Computed values

amorphous In-Ga-Zn oxide (In:Ga:Zn = 2:1:3), 11 non-hydroxyl O atoms (those within 4 Å of the defect) at interstitial H (charge +1; as a hydroxyl; nearest metals Zn at 2.3 Å, Ga at 2.5 Å, Ga at 2.6 Å, In at 2.6 Å and In at 2.9 Å) by r2SCAN (remark: not checked against measurements; a learned potential made the glass; without the cell's charged background, about 0.2 eV higher per unit of positive charge) -> mean initial-state O 1s binding-energy shift (relative to the same atoms without the defect) 0.12 eV
single Ru adatom on Ta(110) with Pb in a quarter of its top layer by r2SCAN+rVV10 (remark: probably depends on the cell's size; the added element's arrangement is assumed) -> distance to the nearest Ta atom (at the easiest hop's saddle) 2.27 Å, height above the clean surface's outermost atom (at the easiest hop's saddle) 1.01 Å, Bader charge (at the easiest hop's saddle) -0.75 e, magnitude of its Hirshfeld spin moment (at the easiest hop's saddle) 0.00 μB
HBr* + O* → OH* + Br* on the Mo/Si-terminated (110) surface of tetragonal MoSi₂ by r2SCAN+rVV10//rev-vdW-DF2 (remark: not checked against measurements) -> reaction energy (each species adsorbed separately) -0.91 eV
bond-breaking step HCHO* → CH₂* + O* on chlorine-precovered ruthenium (0001), 5.9 Cl nm⁻², cell cross-section 1.02 nm^2 by harmonic transition-state theory on optB88-vdW//rev-vdW-DF2 (remark: the same calculation in rev-vdW-DF2 missed its lab check on clean surfaces' barriers; any barrier to entering the layer is left out) -> log10 of the reaction probability per collision from the gas (300 °C, if the layer doesn't block it) -5.1